When zirconium-site yttrium in zircon (ZrSiO4) (lowest formation energy configuration for each q) is calculated with HSEsol (remark: not checked against measurements), the relaxation volume in charge state -1 with the Fermi level at the valence band maximum is 8.2 Å^3, the ΔV_rel (q = -1, EF = EC) is 4.2 Å^3, the rate of change of the formation energy with equibiaxial tensile strain in (001), charge -1, Fermi level at the top of the valence band is -159 meV/% and the dE^f/dε under [100] uniaxial tension, charge state -1, EF = EV is -75 meV/%.
We ran r2SCAN on oxygen displaced off-center from the osmium lattice site in cubic osmium monosilicide (space group Pm-3m) and found that its relaxation volume in a 216-site supercell is -0.5 Å^3, its minimum interatomic distance between the defect atom and Si is 1.77 Å, its off-center displacement of the O defect atom is 1.14 Å and its Bader charge of the O defect atom is -1.58 e.
We ran r2SCAN on Al on Si's site in MoSi2 (space group I4/mmm) and found that its relaxation volume in a 225-site supercell is 2.3 Å^3, its minimum interatomic distance between the defect atom and Si is 2.58 Å and its Bader charge of the Al defect atom is 1.96 e.
We ran HSEsol on tin-site silicon in cassiterite (tin dioxide) (lowest formation energy configuration for each q) (remark: not checked against measurements) and found that its relaxation volume in charge state 0 is -13.6 Å^3, its biaxial strain coefficient of the formation energy, (001) plane, tensile strain positive, charge state q = 0 is 173 meV/% and its ∂E_form/∂ε for [100] uniaxial loading with free lateral relaxation, tensile strain positive, charge 0 is 34 meV/%.
When C on O's site next to Si on Ga's site in beta-Ga2O3 (space group C2/m) (in its lowest form at each charge) is calculated with r2SCAN (remark: not checked against measurements), the relaxation volume in charge state -1 with the Fermi level at the valence band maximum is 3.8 Å^3, the ΔV_rel (q = -1, EF = EC) is -3.4 Å^3, the rate of change of the formation energy with equibiaxial tensile strain in (001), charge -1, Fermi level at the top of the valence band is -81 meV/% and the dE^f/dε under [100] uniaxial tension, charge state -1, EF = EV is -61 meV/%.
When aluminum-site chromium in aluminum nitride (lowest formation energy configuration for each q) is calculated with HSE06 (remark: not checked against measurements), the relaxation volume in charge state -1 with the Fermi level at the valence band maximum is 6.0 Å^3, the ΔV_rel (q = -1, EF = EC) is -1.0 Å^3, the rate of change of the formation energy with equibiaxial tensile strain in (001), charge -1, Fermi level at the top of the valence band is -260 meV/% and the dE^f/dε under [100] uniaxial tension, charge state -1, EF = EV is -92 meV/%.
When C on Si's site in alpha-quartz SiO2 (space group P3221) (in its lowest form at each charge) is calculated with DD-r2SCAN (remark: not checked against measurements), the relaxation volume in charge state 0 is -31.6 Å^3, the biaxial strain coefficient of the formation energy, (001) plane, tensile strain positive, charge state q = 0 is 123 meV/%, the lowest slope of formation energy vs. tensile strain among defect orientations, uniaxial stress along [100], charge 0 is 17 meV/% and the highest slope of formation energy vs. tensile strain among defect orientations, uniaxial stress along [100], charge 0 is 71 meV/%.
When titanium-site magnesium in orthorhombic titanium disilicide (space group Fddd) (a shortest, b intermediate, c longest) is calculated with r2SCAN, the relaxation volume in a 192-site supercell is 5.8 Å^3, the minimum interatomic distance between the defect atom and Si is 2.63 Å and the Bader charge of the Mg defect atom is 1.63 e.
We ran r2SCAN on tantalum at an interstitial site in monoclinic hafnium oxide (space group P2_1/c) (in the lowest-lying minimum on its diffusion path) (remark: a rival form or path lies close; not checked against measurements) and found that its relaxation volume in charge state +2 with the Fermi level at the valence band maximum is 15.2 Å^3 and its ΔV_rel (q = +2, EF = EC) is 17.0 Å^3.
When silicon-site boron in 3C-silicon carbide (space group F-43m) (lowest formation energy configuration for each q) is calculated with HSE06 (remark: not checked against measurements), the relaxation volume in charge state -1 with the Fermi level at the valence band maximum is -6.2 Å^3, the ΔV_rel (q = -1, EF = EC) is -5.8 Å^3, the rate of change of the formation energy with equibiaxial tensile strain in (001), charge -1, Fermi level at the top of the valence band is 119 meV/% and the dE^f/dε under [110] uniaxial tension, charge state -1, EF = EV is 63 meV/%.
We ran r2SCAN on a substitutional germanium dopant in molybdenum (remark: the same calculation in PBEsol missed its lab check) and found that its relaxation volume ΔV_rel is -1.7 Å^3, its strain derivative of the formation energy under tensile biaxial strain in the (110) plane is 32 meV/% and its strain derivative of the defect formation energy under uniaxial tension along [100] is 14 meV/%.
We ran HSE06 on Te on Si's site in diamond cubic Si (space group Fd-3m) (in its lowest form at each charge) and found that its relaxation volume in charge state 0 is 10.5 Å^3, its biaxial strain coefficient of the formation energy, (001) plane, tensile strain positive, charge state q = 0 is -80 meV/% and its ∂E_form/∂ε for [110] uniaxial loading with free lateral relaxation, tensile strain positive, charge 0 is -38 meV/%.
When silver at an interstitial site in β-silicon nitride (in the lowest-lying minimum on its diffusion path) is calculated with PBEsol (remark: not checked against measurements), the relaxation volume in charge state +1 with the Fermi level at the valence band maximum is 3.7 Å^3 and the ΔV_rel (q = +1, EF = EC) is 5.8 Å^3.
We ran DD-r2SCAN on a complex of oxygen-site fluorine and oxygen-site fluorine in α-alumina (lowest formation energy configuration for each q) (remark: not checked against measurements) and found that its relaxation volume in charge state 0 is 9.9 Å^3, its biaxial strain coefficient of the formation energy, (001) plane, tensile strain positive, charge state q = 0 is -382 meV/%, its lowest slope of formation energy vs. tensile strain among defect orientations, uniaxial stress along [100], charge 0 is -165 meV/% and its highest slope of formation energy vs. tensile strain among defect orientations, uniaxial stress along [100], charge 0 is -75 meV/%.
When scandium-site cobalt in L12 scandium trialuminide is calculated with r2SCAN (remark: not checked against measurements), the relaxation volume ΔV_rel is -7.0 Å^3, the on-site magnetic moment of the solute is 0.5 μ_B, the defect-induced magnetic moment change ΔM is 0.4 μ_B, the lower bound over defect orientations of the formation energy change per unit tensile biaxial strain in the (001) plane is 39 meV/%, the upper bound over defect orientations of the formation energy change per unit tensile biaxial strain in the (001) plane is 119 meV/% and the lowest slope of formation energy vs. tensile strain among defect orientations, uniaxial stress along [100] is -17 meV/%.
When a cobalt antisite on the silicon site in FeSi-type cobalt monosilicide is calculated with r2SCAN (remark: not checked against measurements), the relaxation volume ΔV_rel is 2.8 Å^3, the defect-induced magnetic moment change ΔM is 6.2 μ_B, the strain derivative of the formation energy under tensile biaxial strain in the (001) plane is -54 meV/% and the strain derivative of the defect formation energy under uniaxial tension along [100] is -19 meV/%.
When a molybdenum antisite on the silicon site in tetragonal pentamolybdenum trisilicide (space group I4/mcm) (multiplicity 4, site-symmetry group 422) is calculated with r2SCAN, the relaxation volume in a 128-site supercell is 7.1 Å^3 and the Q_Bader(Mo), antisite is -0.03 e.
We ran HSE06 on a vacancy of Sc next to interstitial H in cubic Sc2O3 (space group Ia-3) (in its lowest form at each charge) (remark: not checked against measurements) and found that its relaxation volume in charge state 0 is 5.0 Å^3, its lowest (most negative or least positive) strain derivative of the formation energy among defect orientations, (001) biaxial tension, q = 0 is -111 meV/%, its biaxial strain coefficient of the defect formation energy ((001) plane, tensile positive), highest value over all orientations, charge state 0 is 7 meV/%, its lowest slope of formation energy vs. tensile strain among defect orientations, uniaxial stress along [110], charge 0 is -75 meV/% and its highest slope of formation energy vs. tensile strain among defect orientations, uniaxial stress along [110], charge 0 is 64 meV/%.
We ran r2SCAN on a silicon self-interstitial in tetragonal pentatungsten trisilicide (space group I4/mcm) (remark: another form has nearly the same energy) and found that its relaxation volume in a 192-site supercell is 17.9 Å^3, its minimum interatomic distance between the defect atom and Si is 2.25 Å and its Bader charge of the Si defect atom is 0.07 e.
When Pt on Zr's site in monoclinic ZrO2 (space group P21/c) (in its lowest form at each charge) is calculated with r2SCAN (remark: not checked against measurements), the relaxation volume in charge state 0 is 0.1 Å^3, the biaxial strain coefficient of the formation energy, (001) plane, tensile strain positive, charge state q = 0 is 86 meV/% and the ∂E_form/∂ε for [100] uniaxial loading with free lateral relaxation, tensile strain positive, charge 0 is -14 meV/%.
When a complex of hafnium-site silicon and oxygen-site nitrogen in monoclinic HZO (space group Pc) (alloy with ordered site occupancies, energetically preferred defect structure taken separately for each charge) is calculated with HSE06 (remark: not checked against measurements), the relaxation volume in charge state +3 with the Fermi level at the valence band maximum is -1.4 Å^3, the ΔV_rel (q = +3, EF = EC) is 3.8 Å^3, the rate of change of the formation energy with equibiaxial tensile strain in (001), charge +3, Fermi level at the top of the valence band is -54 meV/% and the dE^f/dε under [100] uniaxial tension, charge state +3, EF = EV is -27 meV/%.
When hydrogen at an interstitial site in zinc oxide (in the lowest-lying minimum on its diffusion path) is calculated with PBEsol (remark: a rival form or path lies close; not checked against measurements), the relaxation volume in charge state +1 with the Fermi level at the valence band maximum is 9.4 Å^3 and the ΔV_rel (q = +1, EF = EC) is 11.0 Å^3.
We ran r2SCAN on a nitrogen–gallium divacancy in gallium nitride (lowest formation energy configuration for each q) (remark: not checked against measurements) and found that its relaxation volume in charge state -2 with the Fermi level at the valence band maximum is -2.6 Å^3, its ΔV_rel (q = -2, EF = EC) is -14.0 Å^3, its rate of change of the formation energy with equibiaxial tensile strain in (001), charge -2, Fermi level at the top of the valence band is 128 meV/% and its dE^f/dε under [100] uniaxial tension, charge state -2, EF = EV is 43 meV/%.
We ran HSE06 on a vacancy of As next to a vacancy of Ga in zinc-blende GaAs (space group F-43m) (in its lowest form at each charge) and found that its relaxation volume in charge state +1 with the Fermi level at the valence band maximum is 4.5 Å^3, its ΔV_rel (q = +1, EF = EC) is 23.2 Å^3, its lowest (most negative or least positive) strain derivative of the formation energy among defect orientations, (001) biaxial tension, charge state +1, Fermi level at the valence band maximum is -54 meV/%, its biaxial strain coefficient of the defect formation energy ((001) plane, tensile positive), highest value over all orientations, charge state +1, Fermi energy at the valence-band edge is -8 meV/%, its strain derivative of the defect formation energy for uniaxial stress along [110] (tensile strain positive), charge state +1, EF at the VBM, minimum over defect orientations is -47 meV/% and its upper limit over orientations of the formation energy vs. tensile strain slope, uniaxial stress along [110], charge +1, Fermi energy at the valence band edge is 4 meV/%.
When a substitutional rhodium dopant in diamond (carbon) (lowest formation energy configuration for each q) is calculated with DD-r2SCAN, the relaxation volume in charge state +1 with the Fermi level at the valence band maximum is 11.5 Å^3, the ΔV_rel (q = +1, EF = EC) is 12.4 Å^3, the rate of change of the formation energy with equibiaxial tensile strain in (001), charge +1, Fermi level at the top of the valence band is -603 meV/% and the dE^f/dε under [110] uniaxial tension, charge state +1, EF = EV is -298 meV/%.
When a complex of an oxygen vacancy and gallium-site tin in monoclinic IGZO (space group P2/m) (ordered cation sublattice, most stable configuration taken separately for each charge state) is calculated with HSE06 (remark: not checked against measurements), the relaxation volume in charge state +1 with the Fermi level at the valence band maximum is 4.7 Å^3, the ΔV_rel (q = +1, EF = EC) is 8.4 Å^3, the rate of change of the formation energy with equibiaxial tensile strain in (001), charge +1, Fermi level at the top of the valence band is 115 meV/% and the dE^f/dε under [100] uniaxial tension, charge state +1, EF = EV is 34 meV/%.
We ran r2SCAN on oxygen displaced off-center from the silicon lattice site in hexagonal vanadium disilicide (space group P6_222) and found that its relaxation volume in a 243-site supercell is 2.2 Å^3, its minimum interatomic distance between the defect atom and Si is 1.71 Å, its off-center displacement of the O defect atom is 1.15 Å and its Bader charge of the O defect atom is -1.47 e.
When a complex of a substitutional phosphorus dopant and a substitutional phosphorus dopant in germanium (lowest formation energy configuration for each q) is calculated with DD-r2SCAN, the relaxation volume in charge state 0 is -0.7 Å^3, the biaxial strain coefficient of the formation energy, (001) plane, tensile strain positive, charge state q = 0 is 4 meV/%, the lowest slope of formation energy vs. tensile strain among defect orientations, uniaxial stress along [110], charge 0 is -64 meV/% and the highest slope of formation energy vs. tensile strain among defect orientations, uniaxial stress along [110], charge 0 is 68 meV/%.
We ran r2SCAN on carbon at an interstitial site in zinc-blende GeSi (alloy with ordered site occupancies, energetically preferred defect structure taken separately for each charge) (remark: not checked against measurements) and found that its relaxation volume in charge state -1 with the Fermi level at the valence band maximum is 8.7 Å^3, its ΔV_rel (q = -1, EF = EC) is 11.5 Å^3, its lowest (most negative or least positive) strain derivative of the formation energy among defect orientations, (001) biaxial tension, charge state -1, Fermi level at the valence band maximum is -153 meV/%, its biaxial strain coefficient of the defect formation energy ((001) plane, tensile positive), highest value over all orientations, charge state -1, Fermi energy at the valence-band edge is 127 meV/%, its strain derivative of the defect formation energy for uniaxial stress along [110] (tensile strain positive), charge state -1, EF at the VBM, minimum over defect orientations is -75 meV/% and its upper limit over orientations of the formation energy vs. tensile strain slope, uniaxial stress along [110], charge -1, Fermi energy at the valence band edge is 111 meV/%.
We ran r2SCAN on a substitutional chromium dopant in alpha-titanium (space group P6_3/mmc) (remark: the same calculation in PBEsol missed its lab check) and found that its relaxation volume ΔV_rel is -1.8 Å^3, its strain derivative of the formation energy under tensile biaxial strain in the (001) plane is 12 meV/% and its strain derivative of the defect formation energy under uniaxial tension along [100] is 4 meV/%.
We ran r2SCAN on O trapped at a vacancy in Ag (space group Fm-3m) (O next to 4 Ag) (remark: rough, from a coarse k-mesh) and found that its relaxation volume ΔV_rel is -5.5 Å^3.
When off-center Zr on Co's site in CoSi2 (space group Fm-3m) is calculated with r2SCAN, the relaxation volume in a 192-site supercell is 17.2 Å^3, the minimum interatomic distance between the defect atom and Si is 2.47 Å, the off-center displacement of the Zr defect atom is 0.99 Å and the Bader charge of the Zr defect atom is 1.20 e.